gaseous Si(OMe)3(dmae)⁺, doublet, cation of: (2-dimethylaminoethoxy)trimethoxysilane by ωB97X-D3(BJ) → Hirshfeld spin population on the 2-dimethylaminoethoxo ligand 0.99